{"formula": "adsorbate-free Co (0001) facet", "case": "F atom (bonded to 3 Co of the surface; one of 2 alike) of reacted SF6 (split into F4S (on Co) and 2 × F (on Co)), surface concentration Γ = 1.19 nm⁻²", "xc": "PBEsol ΔSCF on r2SCAN+rVV10 geometries", "remark": "its lab check passed, but had no case like this; other products may be lower", "F 1s XPS peak position on a Fermi-referenced binding-energy scale calibrated with one measured line [eV]": 683.87}